Computed values

Y3RhB7 (Cmcm) | DFT-r2SCAN | avg. Bader charge (Y) 1.63 e | avg. Bader charge (Rh) -0.20 e | avg. Bader charge (B) -0.67 e
ZnC8O4F4·4H2O (P-1) | r²SCAN+rVV10 | shortest H–O distance 0.97 Å | shortest C–O distance 1.26 Å | shortest C–F distance 1.33 Å | nearest-neighbour spacing d(C–C) 1.38 Å | shortest Zn–O distance 2.07 Å
Tl6NpCl12 (P-1) | r²SCAN+U | avg. Bader charge (Tl) 0.88 e | avg. Bader charge (Np) 2.36 e | avg. Bader charge (Cl) -0.63 e
YGa2Al (Pnma) | DFT-r2SCAN | formation enthalpy -0.57 eV per atom